DFT results

HSEsol run on Ge2N2O, (110) slab, ~9 Å thick, outermost N replaced by As finished: theoretical direct gap Eg,dir = 1.147 eV